- CaMg3Pd2 intermetallic (space group P6/mmm, #191): r2SCAN electric field gradient Vzz at Ca 2.84 ×10²¹ V/m², Ca-site field-gradient asymmetry parameter 0.00, absolute value of eQV_zz/h at the calcium nucleus 2.80 MHz, highest nuclear quadrupole resonance frequency of calcium 0.601 MHz, electric field gradient Vzz at Mg 2.24 ×10²¹ V/m², Mg-site field-gradient asymmetry parameter 0.02